First-principles data

Task: estimate the r²SCAN result for Zr4Pd2N (Fd-3m).
Answer: calculated energy band gap 0.00 eV

Q: What does r²SCAN give for full-Heusler Ni2NbGa?
A: The formation energy per atom is -0.36 eV/atom.

Q: What does r²SCAN give for Pt2ZnIn2 (P-3m1, #164)?
A: The mean atomic volume is 18.6 Å³ per atom.

Q: What does r²SCAN give for alpha-barium aluminum pentafluoride?
A: The total magnetic moment per atom is 0.00 μB per atom.

Q: What does r²SCAN give for Dy3Mn2Co7 (R-3m) (remark: 4f moments left out)?
A: The largest site-resolved magnetic moment is 3.37 μB, the saturation magnetic polarisation Js is 1.00 T, the spin polarization ratio at the Fermi energy (absolute value) is 56 % and the min(E_non-FM) − EFM is 61 meV per magnetic atom.

Q: What does r²SCAN give for a V4W3Al(001) slab (Pmmm, #47) (remark: on the VW side of (001), next to V and W)?
A: The kinetic barrier to dissociation of surface-bound H2O with the r2SCAN meta-GGA is 0.29 eV and the r2SCAN dissociative adsorption energy of H2O (adjacent fragments) is -2.76 eV.

Q: What does r²SCAN give for CeCo3Ga2 (P-62m)?
A: The calculated energy band gap is 0.00 eV.

Q: What does HSE06 give for Ca3Si2O6(OH)2·2H2O (Cc)?
A: The calculated energy band gap is 6.56 eV.

Q: What does r²SCAN give for the (011) surface of Y3Co2Ga9 (Immm)?
A: The work function φ is 4.18 eV.

Task: estimate the G0W0 with spin-orbit coupling result for Na3ScBr6 (P-31c, #163).
Answer: calculated energy band gap 6.32 eV

Q: What does r²SCAN give for an YWB4(112) slab (Immm, #71)?
A: The γ_surf is 1.51 J/m2.

Task: estimate the r²SCAN result for a Hf2Zr3N4(101) slab (C2/m, #12).
Answer: γ_surf 1.60 J/m2